Computed values

According to HSE06, AlSc16Ge15O56 (space group R-3m) has a calculated Eg of 0.0 eV.

At the HSEsol level, scheelite-type ZrGeO4 shows a calculated Eg of 5.9 eV.

At the r2SCAN+U+rVV10 level, Mo2K3Cl9 (space group P6_3/m) shows a calculated Eg of 3.7 eV.

According to r2SCAN+rVV10, Mo2FeAgO8 (space group C2/m) has a calculated Eg of 1.0 eV.